Formula & Symmetry & Case & Method & Remark & Result \\
\hline
GdGa3O6 & R3 & +2.4% uniaxial strain along [0001], other dimensions held & HSE06 & - & lowest optical phonon at the zone centre (negative if imaginary) 126.0 cm⁻¹ \\
MgCuZn₃O₅ & #44 & - & HISS & - & volume 12 Å³ per atom \\
TlIrTe₂ & #164 & - & HSE06 & - & calculated band gap 0.0 eV \\
SnGeSSe₃ & #156 & - & HSE06+D3(BJ) & - & calculated smallest direct gap 1.174 eV \\
NiAuPb₂ & #164 & -2.4% biaxial strain in the (10-10) plane & r²SCAN & doubtful & energy relative to the unstrained cell 9.769 meV/atom \\
TaMoRh₆ & #187 & - & MS1 & - & formation energy -0.5 eV per atom \\
hafnium diselenide (HfSe₂) & #70 & - & AM05 & doubtful: it includes the strain energy of another functional's geometry & formation energy -1.3 eV per atom \\
Ti₃Au & #139 & - & HISS & doubtful & mean Fermi velocity 2.568 10⁵ m/s \\
Ca₂PdAuP₂ & #187 & - & HSE06 & - & density of states within about 0.2 eV of the Fermi level 0.141 states/eV per atom \\
CdPbSe₂ & #26 & - & HSE06 & - & lowest optical phonon at the zone centre (negative if imaginary) 18.68 cm⁻¹ \\
LaAu5F8 & I-4m2 & - & PBEsol & - & volume 19 Å³ per atom \\
NaInSnO₄ & #82 & - & PBEsol & - & bulk modulus 37 GPa \\
YPd5Ga & P4/mmm & on the lattice of YPd5Si & PBEsol & - & density of states within about 0.2 eV of the Fermi level 0.384 states/eV per atom \\
CaZn₂AlSi & #119 & - & PBEsol & - & volume 18 Å³ per atom \\
Pt₂Co₄AlGa₅ & #139 & - & optPBE-vdW & - & density of states within about 0.4 eV of the Fermi level 0.442 states/eV per atom \\
YTiAl₄ & #216 & - & PBEsol & - & formation energy -0.4 eV per atom \\